Calculated properties

compound  symmetry  case  method  remark  result
*MoI₄ + *SiH₃ → *MoI₃ + *SiH₃I on Si-terminated Mo₃Si(110)  -  -  rev-vdW-DF2  this method puts whole depositions too far uphill  reaction energy (each species adsorbed separately) -0.64 eV
intermetallic La₇Ni₁₆  #121  r2SCAN structure  LAK + Boltzmann transport with a constant mean free path  the same calculation in r2SCAN missed its lab check  apparent carrier density from the size of the mean Hall coefficient at 295 K 1.32 ×10²² cm⁻³; Hall mobility at 295 K per nm of mean free path 1.44 cm²/(V s)
gas-phase electron-impact dissociative ionization e + NbBr₃ → NbBr₂⁺ + Br + 2e  -  -  PBE0-D3(BJ)//ωB97X-D3(BJ)  not checked against measurements  thermochemical threshold energy at 0 K 11.55 eV
P in place of one Si atom 2.6 Å below the Si-terminated MnP-type RhSi(011) surface  -  axes b < a < c  rev-vdW-DF2  this method missed its lab check on pure metals  substitution energy (P taken from gaseous PH3 minus 3/2 H2, Si returned to solid Si) -0.03 eV; segregation energy (from the like site 4.2 Å deep, negative if this site is favored) 0.13 eV
substrate-free ultrathin film of anatase-type TiO₂ (parent space group I41/amd, (001) orientation, 6 cation layers)  -  2×2 cell, with 3 NH3 taken up on each face per 57 Å² cell  r2SCAN+rVV10  not checked against measurements; sensitive to the arrangement of H  mean cation Bader charge in cation layer 1 (counted from the face with the higher vacuum level) 2.29 e; mean cation Bader charge in cation layer 2 (counted from the face with the higher vacuum level) 2.36 e; mean cation Bader charge in cation layer 3 (counted from the face with the higher vacuum level) 2.36 e; mean cation Bader charge in cation layer 4 (counted from the face with the higher vacuum level) 2.36 e; mean cation Bader charge in cation layer 5 (counted from the face with the higher vacuum level) 2.36 e; mean cation Bader charge in cation layer 6 (counted from the face with the higher vacuum level) 2.30 e
amorphous indium-gallium oxide (3:1 In:Ga)  -  In atom (bonded to 6 O; 3.36 Å from the defect) at interstitial H (charge -1; as H on metal; nearest metals In at 1.9 Å, In at 2.0 Å, In at 3.2 Å, In at 3.4 Å and In at 3.5 Å)  LAK on r2SCAN geometries  such values missed their lab check, which had only other elements; a learned potential made the glass; usually not the lowest form at this charge  quadrupole coupling C_Q of ¹¹⁵In 306 MHz
gas-phase ion-pair formation e⁻ + ZnMe(GeH3) → ZnMe⁺ + GeH3⁻ + e⁻  -  -  B2GP-PLYP-D3(BJ)//ωB97X-D3(BJ)  not checked against measurements  thermochemical threshold energy at 0 K 8.62 eV
gas-phase dissociative electron attachment e⁻ + CuCl(NCMe) → Cu(NCMe)⁻ (as loosely held pieces) + Cl  -  NCMe: acetonitrile  B2GP-PLYP-D3(BJ)//ωB97X-D3(BJ)  not checked against measurements  thermochemical threshold energy at 0 K 4.01 eV
pyridine adsorbed on bare β-Mo2N(001)  -  coverage 0.69 per nm², intact  vdW-DF2  the same calculation in r2SCAN+rVV10 missed its lab check; the surface is metastable, as it has a lower form  adsorption energy (negative if bound) -1.47 eV
reactant-side complex (gas-phase ligand exchange, Al(CH₃)₂Cl + SiH₃N(CH₃)₂ → Al(N(CH₃)₂)(CH₃)₂ + SiH₃Cl)  -  singlet  ωB97X-D3(BJ)  -  Al-Cl distance (bond that the reaction breaks) 2.17 Å; Al-Cl Mayer bond order (bond that the reaction breaks) 0.97; Si-N distance (bond that the reaction breaks) 1.80 Å; Si-N Mayer bond order (bond that the reaction breaks) 0.86; Al-N distance (bond that the reaction forms) 2.04 Å; Al-N Mayer bond order (bond that the reaction forms) 0.49
polar o-ZrO₂ co-doped on the cation sublattice with Lu (12.5%) and Ta (12.5%)  -  stress-free, one quasi-random Zr24Lu4Ta4O64 cell, lowest unconstrained path found for polarization reversal in 32 formula units  HSE06 on r2SCAN+rVV10 geometries  -  calculated band gap (at the transition state) 5.31 eV
Ca-substituted polar orthorhombic HfO₂ with Ca on 6.25% of cation sites and 3.12% of the O sites vacant to compensate it  -  (001) film at -2% biaxial strain, one quasi-random Hf30Ca2O62 cell, single domain, axis 1 the long one and 3 along the polarization as counted from fluorite  LDA  not checked against measurements  piezoelectric constant d33,f of a clamped film (along its normal) -1.88 pm/V
GaP (gallium phosphide)  -  Cᵢ migration, path: the lowest for long-range travel, charge 0  r²SCAN  not checked against measurements  lowest principal value of the saddle's elastic dipole less the ground state's orientation average (positive if it expands the crystal) -7.8 eV; middle principal value of the saddle's elastic dipole less the ground state's orientation average (positive if it expands the crystal) 0.2 eV; highest principal value of the saddle's elastic dipole less the ground state's orientation average (positive if it expands the crystal) 6.7 eV
amorphous indium-zinc oxide (2:1 In:Zn)  -  O atom (bonded to 3 In and 1 Zn; 3.26 Å from the defect) at an O vacancy holding one H (charge +1; as H on metal; the missing O was bonded to 3 In and 1 Zn; nearest metals Zn at 2.2 Å, In at 2.2 Å, In at 2.3 Å, In at 2.3 Å and Zn at 3.4 Å)  LAK on r2SCAN geometries  such values missed their lab check; a learned potential made the glass  quadrupole coupling C_Q of ¹⁷O -1.90 MHz
clean Cu(111) surface  -  C atom (bonded to H, O and C) of intact adsorbed MeCHO, coverage 1.14 per nm²  r2SCAN on r2SCAN+rVV10 geometries  -  Bader charge of C (ground state) 0.95 e; Bader charge of C (with the core hole, counting its charge) -0.20 e; adsorbate's gain of Bader electrons with the core hole (which overstates the charge transfer) 1.06
Au  Fm-3m  free-standing 1.04 nm diameter [110] nanowire, 14 atoms per repeat  PBEsol on rescaled r2SCAN geometries  this method missed its lab check on elements' work functions  work function 5.17 eV
Ti5Si3  P63/mcm  interstitial Ti  RPBE  the same calculation in r2SCAN missed its lab check on diffusion in compounds; its lowest form is Ti on Si's site plus Si interstitial; a lower path may exist; uses lower magnetic states in which it wasn't relaxed  migration barrier (in the basal plane) 2.63 eV; activation energy of diffusion, formation plus migration (in the basal plane, stoichiometric crystal at 300 °C) 5.12 eV; migration barrier counted from the lowest metastable state on its path (in the basal plane) 2.31 eV
interstitial O in non-crystalline Ga₂O₃  -  at a site where it rests at charge 0 as a peroxide ion, with O bonded to Ga at 1.88 Å, Ga at 2.08 Å, and O bonded to Ga at 1.88 Å, Ga at 2.01 Å, Fermi level at the conduction band minimum, against ½O2  HSE06 (relaxed in HSE06)  a learned potential made the glass; not checked against measurements, and a related check on crystals missed; one site in one model; a lower form of another sort isn't counted  formation energy (charge -1) -0.36 eV
the gas-phase dissociative ionization e⁻ + P(O)H → PO + H⁺ + 2 e⁻  -  -  CCSD(T)//ωB97X-D3(BJ)  not checked against measurements  thermochemical threshold energy at 0 K 16.39 eV
WC-type WC (202̄1) twin boundary  -  -  r²SCAN  not checked against measurements  work of separation to the crystal's plain, relaxed faces 5.08 J/m²; work of cleaving the perfect crystal on the boundary's planes 7.84 J/m²
In-doped rocksalt Al₀.₆₇Sc₀.₃₃N with 16.7% of the cation sites substituted  -  stress-free, one quasi-random Al24Sc16In8N48 cell  LDA  not checked against measurements  lattice constant a 4.283 Å
a Ga dangling bond (backed by three N) near the interface of Al2O3 on Al0.25Ga0.75N(0001)  -  0.9 Å into the Al0.25Ga0.75N from interface 1, the Ga face, (0001), of Al0.25Ga0.75N against Al2O3, total charge 0, reaction: Ga• + HCl → Ga-Cl + H  LC-ωPBE  one path at one site in one model; not checked against measurements  forward barrier 0.07 eV; reverse barrier 0.64 eV; reaction energy (final less initial state) -0.57 eV
an extra Ru atom in porous organosilicate glass (SiCOH) with two methyl groups to three Si  -  charge 0, mean over cells  r²SCAN  the glass is a bond-switching model; charge or spin leaves the guest in some cells; an electronic state is unsure; a saddle is unconfirmed  Bader charge of Ru (at the transition state of migration) 0.40 e; net spin moment (at the transition state of migration) 0.7 μB; distance from Ru to its nearest atom (at the transition state of migration) 1.54 Å; strain energy of the glass (at the transition state of migration) 9.59 eV
amorphous mixed oxide of indium, gallium and zinc in the atomic proportions 1:1:2  -  In atom (bonded to 6 O at 2.10 to 2.39 Å), defect-free, quenched sample 1  HSE06 on r2SCAN geometries  such values missed their lab check, which had only other elements; a learned potential made the glass  quadrupole coupling C_Q of ¹¹⁵In -114 MHz